When a surface Mo atom (bonded to 10 Mo, and to 2 C of the adsorbate; 0.1 Å above the adsorbate-free surface's top heavy atom) beside reacted hexafluorobutadiene (split into C4F4 (on Mo) and 2 × F (on Mo)) on bare (110)-oriented molybdenum surface (coverage 0.89 per nm²) is calculated with RPBE ΔSCF on r2SCAN+rVV10 geometries (remark: its lab check passed, but had no case like this; other products may be lower), the Fermi-referenced Mo 3d5/2 XPS binding energy calibrated to a single measured peak is 227.72 eV and the Mo 3d5/2 binding energy shift relative to the substrate peak is -0.18 eV.